DFT results

Calculations on (10-10) cleavage through a layer of substitutional Ru on Ta sites in tantalum nitride in P-6m2, hexagonal (WC-type, 1/4 Ru per primitive surface cell (2.95 per nm²), neutral, cleavage plane between layers spaced 1.70 Å, one side N-terminated, the other Ta-terminated) with r²SCAN (remark: not checked against measurements; r2SCAN probably overstates the clean faces' magnetism) yield a change in rigid work of separation per Ru atom relative to the pure crystal of -2.86 eV, a theoretical cohesive strength for rigid-block separation of 51.1 GPa and a relative shift of the maximum traction from the pure-crystal value of -18.7 %.